Calculated properties

Task: estimate the r2SCAN result for the (010) Ta$_3$CN$_2$ surface (Amm2) (film 4.5 angstroms in thickness).
Answer: density of states within about 0.2 eV of the Fermi level 0.961 states/eV per atom

Task: estimate the PBEsol result for the (11$\bar{2}$0) AlCuTe$_2$ surface (R$\bar{3}$m) (film 4.0 angstroms in thickness).
Answer: theoretical smallest direct gap 1.944 eV
In experiments on bulk AlCuTe2 (I-42d), the band gap is 2.06 eV (approximate).